Calculated properties

Calculations on Ni3Sn4 in C2/m (Ni3Sn4-type structure, axes b < c < a, β = 105°, in shear on (010) along [001], other stresses relaxed) with r2SCAN yield a Ni-Sn bond length (most elongated bond of this type) under a shear strain of 0% of 2.675 Å, a Ni-Sn bond length (most elongated bond of this type) under a shear strain of 1.4% of 2.686 Å, a Ni-Sn bond length (most elongated bond of this type) under a shear strain of 3.5% of 2.706 Å, a Ni-Sn bond length (most elongated bond of this type) under a shear strain of 7% of 2.746 Å, a Ni-Sn bond length (most elongated bond of this type) under a shear strain of 10.5% of 2.794 Å and a Ni-Sn bond length (most elongated bond of this type) under a shear strain of 14% of 2.849 Å.